DFT results

With r2SCAN+rVV10, we obtain for CoPt3Sn2Se12 in C2/m (no spin) a formation enthalpy of -0.41 eV/atom.
With r2SCAN+U, we obtain for CoYCsO₄ in R3̄, #148 a formation enthalpy of -2.12 eV/atom.
With HSE06, we obtain for AlPO4 in P21 a formation enthalpy of -2.78 eV/atom. When AlPO4 (phase not stated) is measured, the formation enthalpy is -1733.8 kJ/mol (single crystal, 298 K).
With r2SCAN+rVV10, we obtain for TiZrTe in P4/nmm, #129 a formation enthalpy of -0.63 eV/atom.
Calculations on Al₃Co₂La in Cmcm, #63 with r2SCAN yield a formation enthalpy of -0.46 eV/atom.
With HSE06, we obtain for CsCdI3 in F222 a formation enthalpy of -1.11 eV/atom.
Calculations on Al₃Ni₄Mg in R3̄m, #166 with r2SCAN yield a formation enthalpy of -0.54 eV/atom.
Calculations on MgAg3Ga2 in Immm (no spin) with r2SCAN yield a formation enthalpy of -0.03 eV/atom.